First-principles data

## a free-standing (100) film of 6 cation layers cut from polar orthorhombic (Pca21) ZrO2, polar axis c, 1×2 cell, bare, doped with 1 Zn for Zr and 1 O vacancy per 51 Å² cell, dopants in the outermost cation layer
PBEsol on r2SCAN+rVV10 geometries results
remark: not checked against measurements
solution energy (taking up wurtzite ZnO and giving off monoclinic ZrO2): -0.065 eV per Zn
change on doping in the vacuum-level step (face near the dopants minus far face): 0.05 eV

## OH/H-terminated Ge(100)-(2×1) (one of each per dimer, all OH on the same side of the dimer row), C atom (in C2H5Zn; bonded to 3 H and C) of the adsorbed product of the step O-H* + ZnEt2 → O-ZnEt* + C2H6, adsorption density 0.78 nm⁻²
PBEsol ΔSCF on r2SCAN+rVV10 geometries results
remark: not checked against measurements; the product may have lower forms
core-level C 1s binding-energy shift (relative to C bonded to 3 H and C in gaseous ZnEt2): -0.98 eV

## A-type lanthanum oxide, N incorporated on the O sublattice, μ_tot(q = +1) = 0 μB, μ_tot(q = 0) = 1 μB, q = +1 in a metastable atomic configuration
HISS results
remark: one charge is never the lowest (negative U); a lower electronic state was found; the host itself traps this carrier about as well; this method missed its lab check
transition level above valence band (+1/0): 0.52 eV
transition level below conduction band (+1/0): 5.37 eV

## rock salt GaN with Sr on 4.17% of the cation sites and Sn on 4.17% of the cation sites, stress-free, one quasi-random Ga44Sr2Sn2N48 cell
r2SCAN+rVV10 results
mean Bader charge of Ga: 1.73 e
mean Bader charge of Sn: 2.21 e
mean Bader charge of Sr: 1.43 e
mean Bader charge of N: -1.74 e

## pristine Co(0001), surface Co atom (bonded to 9 Co, and to N of the adsorbate; 0.2 Å above the adsorbate-free surface's top heavy atom) beside intact adsorbed NF3, adsorption density 1.19 nm⁻²
RPBE ΔSCF on r2SCAN+rVV10 geometries results
remark: its lab check passed, but had no case like this; at best metastable, as a reacted form is lower; about the mean of a spin-split line
core-level Co 2p3/2 binding-energy shift (relative to the substrate's own line): -0.10 eV

## amorphous In-Ga-Zn oxide (In:Ga:Zn = 1:2:1), Ga atom (bonded to 5 O at 1.88 to 2.02 Å), defect-free, quenched sample 8
HSE06 on r2SCAN geometries results
remark: such values missed their lab check; a learned potential made the glass
quadrupole coupling C_Q of ⁷¹Ga: -15.6 MHz

## amorphous InGaZnO₄ with 6.9 OH groups/nm², C atom (in C8H18N2W; bonded to N and 3 C; one of 2 alike) of the adsorbed product of the step O-H* + O-W(NtBu)2(NMe2)* → (O)2W(NtBu)2* + HNMe2 (earlier: W(NtBu)2(NMe2)2 binds at O-H and loses NMe2 as HNMe2), adsorption density 0.86 nm⁻²
HSE06 ΔSCF on r2SCAN+rVV10 geometries results
remark: its lab check passed, but had no case like this; one small patch, and a learned potential made the glass; the surface is metastable, as it has a lower form; the product may have lower forms
core-level C 1s binding energy (from the vacuum level of the adsorbate-free surface, calibrated to one measured line): 290.96 eV

## beta-Ga2O3 (C2/m), Bi on Ga's site, on the Ga site with 6 O neighbours at a mean 2.00 Å, net spin 1 μB at charge +1 and 0 μB at charge 0
DFT-r2SCAN results
remark: the host also self-traps holes; such barriers missed their lab check, and real ones can be far lower
classical capture barrier from the configuration-coordinate curves (hole capture at charge 0): 0.08 eV
Marcus capture barrier (hole capture at charge 0): 0.06 eV

## c-indium oxide, H at an interstitial site paired with Mo incorporated on the In sublattice, In sublattice position coordinated by 6 O atoms, mean separation 2.19 Å, total spin magnetization 1 μB (charge state +3), 2 μB (charge state +2)
HISS results
remark: the pair isn't bound at some charges; such barriers missed their lab check, and real ones can be far lower
classical capture barrier from the configuration-coordinate curves (electron capture at charge +3): 0.00 eV
Marcus capture barrier (electron capture at charge +3): 0.00 eV

## TiSi2 (Fddd), randomly placed V atoms on Ti sites, 2.9 per 100 lattice sites, or 9% of the Ti sites, atoms at rest, averaged over directions
LDA + Kubo-Greenwood on PBEsol geometries results
remark: the extrapolation to zero broadening is over 20% unsure; may be somewhat high, as the method gives the perfect crystal a resistivity too
residual resistivity: 8.5 μΩ cm
residual resistivity per defect concentration: 3.0 μΩ cm per % of sites

## GaN (gallium nitride), Ir incorporated on the Ga sublattice, charge +1, spin 1/2, about Cs symmetry, nucleus: N with 1 Ir at 1.97 Å and 3 Ga at 1.98 to 1.99 Å, 1.97 Å from the atom with the most spin
DFT-HSE06 results
isotropic ¹⁴N hyperfine coupling a: 0.44 MHz
axial ¹⁴N hyperfine coupling b (A∥ = a + 2b): 3.02 MHz
quadrupole coupling eQVzz/h of ¹⁴N: 2.67 MHz
field-gradient asymmetry η: 0.04
net spin on the atom (in its Voronoi cell): 0.054 electrons
net s spin on the atom (in its PAW sphere): 0.001 electrons

## F/Si(100)-(2×1) with F-Si-Si-F dimers, etch step (*Si)2(*SiF)SiF → the surface without it + SiF2(g) (SiF2 leaving, with its neighbour's F; biaxially strained by +2%), in-plane cell area of 1.23 nm²
r2SCAN+rVV10 results
remark: its k-points omit Γ, so the gap may be too wide
highest occupied level of the slab (before the step, relative to vacuum): -6.90 eV
lowest unoccupied level of the slab (before the step, relative to vacuum): -5.51 eV